First-principles data

CaPt2ZnGe in P4/nmm; PET-OMat-S (machine-learned potential) (remark: without LO-TO splitting); highest Γ-point phonon frequency 250 cm⁻¹
MgAl2B6 in P6/mmm, no. 191; DFT-PBEsol; average volume per atom 9 A^3/atom
BaSr3O8 in Pmm2, +2.25% shear strain between [001] and [100]; DD-r2SCANH; power reflection coefficient at 589 nm 4.962 %; 589 nm refractive index 1.573; k at 589 nm 0.000; 193 nm refractive index 1.754; k at 193 nm 0.006
SiBr4 in C2/c; DFT (LDA) (remark: doubtful); reciprocal of the direction-averaged inverse hole effective mass 2.295 m_e
MgZn5Se2Te4 in P3m1, no. 156, ε_biax = -1.2% in the (0001) plane; DFT-HSE06; calculated E_g 1.6 eV
FeGa5 in I4/mcm; DFT (LDA) (remark: doubtful: it includes the strain energy of another functional's geometry); formation energy per atom -0.1 eV atom⁻¹
TaMo in C2/m; EAM (force field); B_0 223 GPa
americium oxybromide, two-dimensional crystal, under an in-plane biaxial strain of +1.5%; DFT-PBEsol; lowest optical-branch frequency at the BZ center (negative for an imaginary mode) 63.31 cm⁻¹